Q: What does r2SCAN with HSE06 band edges give for Pt_Pb in Pb₂ZrTiO₆ (R3m, no. 160) (substitutional site 3a, coordination number 9 with O ligands, mean bond length at the site 2.77 Å) (remark: such peaks were too low in GaN)?
A: The emission maximum assuming radiative electron capture by a center of charge +2 is 2.41 eV.

Q: What does r2SCAN with HSE06 band edges give for Re_Ta in anosovite-type Ta₃N₅ (site 8f (6 × N, mean bond length 2.09 Å)) (remark: such peaks were too low in GaN)?
A: The Eem (radiative h⁺ capture, initial charge +1) is 0.89 eV.

Q: What does r2SCAN with HSE06 band edges + a polaron self-interaction correction give for Se_O in Dy₂O₃ (Ia3̄, no. 206) (remark: a charge may not be stable; such peaks were too low in GaN)?
A: The emission maximum assuming radiative electron capture by a center of charge +1 is 2.33 eV.

Task: estimate the r2SCAN+rVV10 with HSE06 band edges result for C_Al in Al₂SbAs (P4̄m2, no. 115) (ordered alloy) (remark: such peaks were too low in GaN; this method missed its lab check on levels).
Answer: Eem (radiative h⁺ capture, initial charge 0) 0.69 eV

Q: What does r2SCAN with HSE06 band edges give for interstitial Mn in HfZrO4 (Cmmm) (remark: a lower state may be missing; such peaks were too low in GaN)?
A: The Eem (radiative h⁺ capture, initial charge +2) is 1.68 eV.

Q: What does r2SCAN with HSE06 band edges give for Cr_Si in Si₂CN₄ (Aea2, no. 41) (remark: such peaks were too low in GaN; this method missed its lab check on levels)?
A: The Eem (radiative h⁺ capture, initial charge -1) is 1.99 eV.

Q: What does r2SCAN with HSE06 band edges give for Auᵢ in LiNbO3-type LiTaO₃ (remark: a lower state may be missing; a charge may not be stable; the guest may have taken a host atom's site; such peaks were too low in GaN)?
A: The emission maximum assuming radiative electron capture by a center of charge +2 is 2.22 eV.

Q: What does r2SCAN with HSE06 band edges give for Mo_Ti in rhombohedral BaTiO₃ (R3m, no. 160) (remark: a charge may not be stable; such peaks were too low in GaN)?
A: The Eem (radiative h⁺ capture, initial charge +1) is 1.81 eV.

Task: estimate the r2SCAN with HSE06 band edges result for Auᵢ in InAl₃P₄ (P4̄3m, no. 215) (ordered alloy) (remark: a lower state may be missing; such peaks were too low in GaN).
Answer: Eem (radiative h⁺ capture, initial charge 0) 1.32 eV

Q: What does r2SCAN with HSE06 band edges give for Co_Ga in GaAl₃P₄ (P4̄3m, no. 215) (ordered alloy) (remark: such peaks were too low in GaN; this method missed its lab check on levels)?
A: The emission maximum assuming radiative electron capture by a center of charge 0 is 1.33 eV.

Q: What does r2SCAN with HSE06 band edges give for Pd on Y's site in rhombohedral YOF (R-3m) (remark: such peaks were too low in GaN)?
A: The Eem (radiative h⁺ capture, initial charge -2) is 2.65 eV.

Task: estimate the r2SCAN with HSE06 band edges result for C on Al's site in Al8SbAs7 (F-43m) (an ordered alloy, on the 16e site with 3 As + 1 Sb neighbours at a mean 2.49 Å) (remark: such peaks were too low in GaN; this method missed its lab check on levels).
Answer: Eem (radiative h⁺ capture, initial charge 0) 1.04 eV